According to HSE06, hexagonal Ba3Sb2P [P-62m, no. 189] has a total magnetic moment per atom of 0.00 μ_B/atom.
According to r2SCAN0, calcium-ferrite-type CaGa2O4 has a total magnetic moment per atom of 0.00 μ_B/atom.